Computed values

When the (110) surface of Ni2AgSn (Fm-3m, #225) (8.6 Å film) is calculated with GGA-PBEsol, the vacuum work function is 4.72 eV.

In experiments on ZrN (Fm-3m), the work function is 3.9 eV. When the (001) surface of rock-salt ZrN (Fm-3m, #225) (11.5 Å film) is calculated with RPBE, the vacuum work function is 1.96 eV.

We ran GGA-PBE on the (010) surface of HfZr2CN2 (Imm2, #44) (6.9 Å film) and found that its vacuum work function is 2.60 eV.

We ran r²SCAN on the (100) surface of Sn3Si2CGe4 (Imm2, #44) (8.0 Å film) and found that its vacuum work function is 4.59 eV.

When a film with its surfaces parallel to the (110) planes of HfC (about 14 Å thick, with Zr for the outermost Hf) is calculated with LDA, the vacuum work function is 3.70 eV.

When the (100) surface of PtPdGeSi (Pmn2_1, #31) (7.1 Å film) is calculated with LDA, the vacuum work function is 4.95 eV.

We ran GGA-PBE on a film with its surfaces parallel to the (110) planes of Fe3Ni2 (about 8 Å thick ({321} on the underlying cubic axes), with Ru for the outermost Fe) and found that its vacuum work function is 4.69 eV.

When the (110) surface of Fe2CoPd (P4/mmm, #123) (3.8 Å film) is calculated with LDA, the vacuum work function is 4.95 eV.

We ran LDA on the (10-10) surface of NiAs-type CrTe (3.5 Å film) and found that its vacuum work function is 4.70 eV.

When the (001) surface of TiAl2 (I4_1/amd, #141) (12.2 Å film) is calculated with vdW-DF-cx, the vacuum work function is 4.04 eV.

We ran GGA-PBEsol on the (100) surface of PtIrSi2 (Pmn2_1, #31) (7.1 Å film) and found that its vacuum work function is 4.96 eV.

We ran GGA-PBE on the (110) surface of TiTaSi4 (F222, #22) (6.3 Å film) and found that its vacuum work function is 4.20 eV.

When the (110) surface of B2 CoGa (Pm-3m, #221) (12.2 Å film) is calculated with MS2, the vacuum work function is 4.89 eV.

When a (11-20) film of MnSb (about 8 Å thick, with Pt for the outermost Mn) is calculated with GGA-PBEsol, the vacuum work function is 4.93 eV.

We ran GGA-PBE on the (010) surface of Nb2W3 (Fmmm, #69) (9.1 Å film) and found that its vacuum work function is 4.58 eV.

We ran optB88-vdW on the (110) surface of half-Heusler LuPtBi (F-43m, #216) (7.1 Å film) (remark: doubtful) and found that its vacuum work function is 4.02 eV.

When the (11-20) surface of WAlN2 (P3m1) (8.9 Å film) is calculated with GGA-PBEsol, the vacuum work function is 3.70 eV.

We ran AM05 on a film with its surfaces parallel to the (10-10) planes of PtCrSb2 (about 7 Å thick, with Bi for the outermost Sb) and found that its vacuum work function is 4.24 eV.

When the (110) surface of B2 ScAg (Pm-3m, #221) (14.4 Å film) is calculated with r2SCAN+rVV10, the vacuum work function is 3.81 eV.

We ran GGA-PBE on the (100) surface of epsilon-Ag3Sn (Pmmn, #59) (9.8 Å film) and found that its vacuum work function is 4.44 eV.

We ran GGA-PBEsol on the (001) surface of TaAs2 (C2/m, #12) (20.2 Å film) and found that its vacuum work function is 5.01 eV.

We ran WC on the (11-20) surface of MnCo (P-6m2, #187) (8.5 Å film) (remark: doubtful) and found that its vacuum work function is 4.05 eV.

We ran PBE+D3(BJ) on a 2D sheet of Hf2TiSe6 (C2/m, #12) (2 layers) and found that its vacuum work function is 5.30 eV.

We ran GGA-PBEsol on the (100) surface of Bi2O2Se (I4/mmm, #139) (5.8 Å film) and found that its vacuum work function is 4.26 eV.